Calculations on O-site N near the a-HfO2/a-In2O3 interface (at a depth of 0.6 Å in amorphous In2O3 from interface 1) with r2SCAN meta-GGA (remark: one site in one model; a metastable level in HSE06; the glass itself may hold the carrier; includes a wider rearrangement of the stack; the same calculation in HSE06 missed its lab check) yield a transition level above valence band of amorphous In2O3 (+1/0) of 0.96 eV.